First-principles data

Q: What does rSCAN give for a two-dimensional crystal of ZrSSe (under an in-plane biaxial strain of +2%)?
A: The electron effective mass is 0.56 mₑ.

Q: What does DFT-PBE give for TiO2 (P6222)?
A: The electron effective mass is 1.19 mₑ.
In experiments on TiO2 (anatase, I41/amd), the electron mass is 1 m_e (single crystal).